Computed values

1. La<sub>2</sub>FeGe<sub>4</sub> in Amm2: PBEsol polycrystalline longitudinal sound velocity 4.503 km/s, isotropic aggregate V<sub>S</sub> 2.615 km/s, Debye characteristic temperature from elastic data 312.0 K
2. Mg<sub>4</sub>Hf<sub>4</sub>Sb<sub>3</sub>As in Amm2: PBEsol polycrystalline longitudinal sound velocity 4.052 km/s, isotropic aggregate V<sub>S</sub> 2.229 km/s, Debye characteristic temperature from elastic data 264.7 K
3. RuCoCu<sub>2</sub> in P4/mmm: PBEsol polycrystalline longitudinal sound velocity 5.545 km/s, isotropic aggregate V<sub>S</sub> 2.658 km/s, Debye characteristic temperature from elastic data 390.8 K
4. Zn2SnGeO6 in R3: PBEsol polycrystalline longitudinal sound velocity 6.976 km/s, isotropic aggregate V<sub>S</sub> 3.694 km/s, Debye characteristic temperature from elastic data 563.0 K
5. Al2 B1 Ga1 In1 Sb5 in Cm: PET-MAD-S 1.6 (machine-learned potential) polycrystalline longitudinal sound velocity 4.338 km/s, isotropic aggregate V<sub>S</sub> 2.475 km/s, Debye characteristic temperature from elastic data 270.6 K
6. Zr4Au4AlGa3 in P-43m: PBEsol polycrystalline longitudinal sound velocity 4.599 km/s, isotropic aggregate V<sub>S</sub> 2.376 km/s, Debye characteristic temperature from elastic data 290.9 K
7. Ga<sub>3</sub>AlSb<sub>3</sub>As in Amm2: MACE-MPA-0 (machine-learned potential) polycrystalline longitudinal sound velocity 4.159 km/s, isotropic aggregate V<sub>S</sub> 2.293 km/s, Debye characteristic temperature from elastic data 249.4 K
8. MgCuAgI<sub>4</sub> in I-4: PBEsol polycrystalline longitudinal sound velocity 2.367 km/s, isotropic aggregate V<sub>S</sub> 1.261 km/s, Debye characteristic temperature from elastic data 130.4 K
9. antiperovskite Sr3SnO in Pm-3m: PBEsol polycrystalline longitudinal sound velocity 4.481 km/s, isotropic aggregate V<sub>S</sub> 2.772 km/s, Debye characteristic temperature from elastic data 305.2 K
10. LiCd<sub>2</sub>GaSe<sub>2</sub>S<sub>2</sub> in Fmm2: PBEsol polycrystalline longitudinal sound velocity 3.962 km/s, isotropic aggregate V<sub>S</sub> 1.957 km/s, Debye characteristic temperature from elastic data 226.9 K
11. CrAsSe in P213: MACE-MPA-0 (machine-learned potential) polycrystalline longitudinal sound velocity 4.429 km/s, isotropic aggregate V<sub>S</sub> 2.615 km/s, Debye characteristic temperature from elastic data 320.9 K
12. Cd<sub>6</sub>Se<sub>4</sub>TeS in C222: PBEsol (remark: doubtful: it relaxed to a cell whose proportions differ from the given one's by over 8%) polycrystalline longitudinal sound velocity 3.590 km/s, isotropic aggregate V<sub>S</sub> 1.655 km/s, Debye characteristic temperature from elastic data 181.7 K
13. RuFeAl<sub>2</sub> in Fm-3m: PET-OMat-S (machine-learned potential) polycrystalline longitudinal sound velocity 6.429 km/s, isotropic aggregate V<sub>S</sub> 3.243 km/s, Debye characteristic temperature from elastic data 462.2 K
14. Al<sub>3</sub>GaSbAs<sub>3</sub> in R3m: r²SCAN polycrystalline longitudinal sound velocity 5.429 km/s, isotropic aggregate V<sub>S</sub> 3.137 km/s, Debye characteristic temperature from elastic data 357.4 K
15. La<sub>2</sub>Al<sub>2</sub>PbGe<sub>3</sub> in P3m1: r²SCAN polycrystalline longitudinal sound velocity 3.674 km/s, isotropic aggregate V<sub>S</sub> 1.682 km/s, Debye characteristic temperature from elastic data 192.7 K
16. Ba3SrPo4 in Pm-3m: PBEsol+D3 polycrystalline longitudinal sound velocity 2.951 km/s, isotropic aggregate V<sub>S</sub> 1.655 km/s, Debye characteristic temperature from elastic data 158.1 K
17. MnFeZnAl in Pmmm: HSE06 polycrystalline longitudinal sound velocity 5.486 km/s, isotropic aggregate V<sub>S</sub> 3.196 km/s, Debye characteristic temperature from elastic data 434.4 K
18. MgCdHg4S6 in Cm: PBEsol polycrystalline longitudinal sound velocity 3.588 km/s, isotropic aggregate V<sub>S</sub> 1.601 km/s, Debye characteristic temperature from elastic data 184.3 K
19. Ba<sub>6</sub>ZrO<sub>8</sub> in Fm-3m: SevenNet-l3i5 (machine-learned potential) polycrystalline longitudinal sound velocity 4.821 km/s, isotropic aggregate V<sub>S</sub> 2.723 km/s, Debye characteristic temperature from elastic data 323.5 K
20. LiAg<sub>3</sub>ZrSe<sub>4</sub> in P-43m: SevenNet-0 (machine-learned potential) polycrystalline longitudinal sound velocity 2.986 km/s, isotropic aggregate V<sub>S</sub> 1.450 km/s, Debye characteristic temperature from elastic data 161.2 K
21. Sn<sub>5</sub>GeN<sub>8</sub> in R-3m: PET-MAD-S 1.6 (machine-learned potential) polycrystalline longitudinal sound velocity 6.729 km/s, isotropic aggregate V<sub>S</sub> 3.823 km/s, Debye characteristic temperature from elastic data 543.2 K
22. TaPtIn in F-43m: HSE06 polycrystalline longitudinal sound velocity 4.551 km/s, isotropic aggregate V<sub>S</sub> 2.388 km/s, Debye characteristic temperature from elastic data 293.1 K
23. CaLa<sub>2</sub>AgAu<sub>5</sub> in Amm2: PBEsol polycrystalline longitudinal sound velocity 2.846 km/s, isotropic aggregate V<sub>S</sub> 1.143 km/s, Debye characteristic temperature from elastic data 135.8 K
24. TaTiNb<sub>2</sub>Zn<sub>12</sub> in I4/mmm: PBEsol polycrystalline longitudinal sound velocity 5.232 km/s, isotropic aggregate V<sub>S</sub> 2.950 km/s, Debye characteristic temperature from elastic data 400.8 K